crystal & space group & system & functional & calculated band gap [eV] & lab value \\
\hline
Al₃As₂N & No. 156 & - & SCAN & 0.00 & - \\
CHf₂N₃Ti₂ & No. 8 & (001)-plane biaxial strain: -0.8% & revTPSS & 0.00 & - \\
HfSe₄Sn & - & isolated sheet, in the TiSnSe₄ lattice & PBE & 0.00 & - \\
MAX-phase CGeTi₂ & - & ε_[0001] = +1%, uniaxial & PBEsol & 0.00 & unstrained CGeTi2 (P63/mmc): band gap = 0 eV (a metal, no gap) \\